platinum silicide (PtSi<sub>2</sub>) in P2<sub>1</sub>/c; r2SCAN; formation energy: -0.42 eV per atom
LiCa<sub>2</sub>Mg<sub>2</sub>AlN<sub>4</sub> in P2<sub>1</sub>/c; r2SCAN; shear modulus: 86 GPa; Young's modulus of elasticity: 205 GPa